DFT results

[LDA on r2SCAN+rVV10 geometries] freestanding (1̄11)-oriented monoclinic ZrO₂ (P21/c) thin film with a thickness of 6 cation layers, bare, doped with 1 N for O and 1 F for O per 44 Å² cell, dopants in the second cation layer (remark: the same calculation in r2SCAN+rVV10 missed its lab check): segregation energy relative to dopants at the film center (negative when segregation is favored) = -0.114 eV per N